Si4H8N2S2 [C2/c], -1% biaxial strain in the (100) plane by DD-r2SCANH => theoretical smallest direct gap 6.264 eV
Ag2 Cu1 In1 [P4/mmm, #123] by LDA (remark: doubtful) => mean Fermi velocity 11.66 10⁵ m/s
SrAl2O4 [P21], -1.5% biaxial strain in the (100) plane by r²SCAN (remark: doubtful) => hole mass (harmonic mean over directions) 6.415 m_e
Hf7AlN2 [Fm-3m], on the lattice of Ti7AlN2 by PET-MAD-S 1.6 (machine-learned potential) => shear modulus (Hill average) 130.0 GPa, Young's modulus (Hill average) 345.6 GPa, elastic constant C11 549.3 GPa, elastic constant C12 232.3 GPa, elastic constant C44 113.8 GPa, Poisson's ratio (Hill average) 0.330
ordered Cs0.5K0.5ZnSb0.75P0.25 [Cm, #8] by PBEsol (remark: doubtful: the gap is so narrow that the bands may be crossed or inverted) => theoretical band gap 0.1 eV
LaAu2ScO4 [C2/m] by PBEsol (remark: doubtful) => hole mass (harmonic mean over directions) 0.858 m_e
ordered W0.0625Mo0.9375 [Pm-3m, #221] by r2SCAN+SOC => volume 16 Å³/atom
Ge4 Ir5 Ru1 Ta2 [I4/mmm, #139], +1.6% biaxial strain parallel to (001) by HSE06 (remark: doubtful) => energy relative to the unstrained cell 11.08 meV/atom
Al6 Nb1 [C2/m, #12], uniaxially strained by +1.6% along [001] by HSE06 => theoretical band gap 0.0 eV
Sn [P63/mmc] by r²SCAN => elastic constant C33 90.12 GPa, elastic constant C44 21.65 GPa, Poisson's ratio (Hill average) 0.254, Vickers hardness (empirical estimate) 3.857 GPa, longitudinal speed of sound in a polycrystal 3.726 km/s, transverse speed of sound in a polycrystal 2.140 km/s; vs measured: Sn (I41/amd): Poisson's ratio 0.33 (293 K, annealed), Vickers hardness 0.05 GPa; Sn (phase not stated): longitudinal speed of sound 3.32 km/s (plate (bulk) velocity); Sn (β-Sn (white), I41/amd): transverse speed of sound 1650 m/s (293 K)
LaSn [Pm-3m] by WC => energy of formation -0.7 eV/atom
Co1 Ni1 Pd1 [Imm2, #44], -1.6% biaxial strain parallel to (001) by MACE-MPA-0 (machine-learned potential) => energy relative to the unstrained cell 6.103 meV/atom, mean in-plane stress, positive in tension -4.816 GPa
Al1 Cu1 Hg2 Se4 [Cm, #8] by PBEsol => volume 25 Å³/atom
ordered In0.625Ga0.375Te [P3m1, #156], using the In5Ga3Se8 cell parameters by r2SCAN+D3(BJ) => theoretical band gap 0.2 eV
Fe1 Mn1 Se3 [P21/m, #11] by mBEEF => density of states within about 0.2 eV of the Fermi level 0.305 states/eV per atom, spin polarisation near the Fermi level 80.97 %, largest spin moment on one atom 3.574 μB
Cd3 Pb1 Se2 Te2 [Fmm2, #42] by WC (remark: doubtful: it includes the strain energy of another functional's geometry) => energy of formation -0.4 eV/atom
ordered Ga0.2Al0.8As0.4Sb0.6 [I-4m2, #119], -1% biaxial strain parallel to (001) by r²SCAN => mean electron mass 0.20 m_e
SiSn [P4122] by PBEsol => energy of formation 0.1 eV/atom
Al1 Nb1 O6 Sr2 [P4/mmm, #123], uniaxially strained by -1% along [001] by PBEsol => energy relative to the unstrained cell 1.006 meV/atom, uniaxial stress, positive in tension -2.626 GPa
Bi2 Mg1 Pb1 [P4/mmm, #123] by LDA => volume 28 Å³/atom
C3 Mn4 O1 [Cmmm, #65] by r²SCAN => density of states within about 0.2 eV of the Fermi level 0.365 states/eV per atom, spin polarisation near the Fermi level 7.45 %, largest spin moment on one atom 3.147 μB
ε-Ti2N, uniaxially strained by -3% along [001] by AM05 => density of states within about 0.2 eV of the Fermi level 0.471 states/eV per atom, energy relative to the unstrained cell 15.22 meV/atom, uniaxial stress, positive in tension -13.55 GPa
Cd2 O5 U1 [C2/c, #15], +3% biaxial strain parallel to (001) by r²SCAN => volume 15 Å³/atom
Al2 Se3 [I41md, #109] by MACE-MPA-0 (machine-learned potential) => bulk modulus 26 GPa